compound; space group; system; method; remark; result
InCaBr3; R3m; -; G0W0+BSE; -; "electron–hole binding energy of the lowest direct excitonic state 0.599 eV; lowest bright exciton energy 5.146 eV; 589 nm refractive index with excitonic contributions included 1.951"
Nb4Ta; C2/m; in the ZrNb4 lattice; GAM; -; electronic density of states near the Fermi level (within about 0.2 eV) 1.536 states/eV per atom
Zn5SnTe6; P3m1; -; r2SCAN; -; E_form -0.5 eV atom⁻¹
HgCdMg2Se4; I-42m; -; PBEsol; -; θD from elastic constants 187.8 K
BiYRbH; R3m; -; HSE12s; doubtful; hole effective mass (harmonic mean over directions) 1.661 m_e
VNbCaO6; P-1; P-1 configuration, 33% heteroatomic pairs; Hartree-Fock; -; "photon energy at which the absorption coefficient reaches 10 μm⁻¹ 13.25 eV; reflectance R at λ = 589 nm 5.967 %; 589 nm refractive index 1.647; optical constant k at λ = 589 nm 0.000; 193 nm refractive index 1.713; optical constant k at λ = 193 nm 0.000"
Cu3Lu2Y; P4/mmm; -; SevenNet-l3i5 (machine-learned potential); -; lowest ω_opt(Γ) (< 0 if imaginary) 44.69 cm-1
Pb3Sr4O10; I4/mmm; -; SevenNet-0 (machine-learned potential); -; E_form -1.8 eV atom⁻¹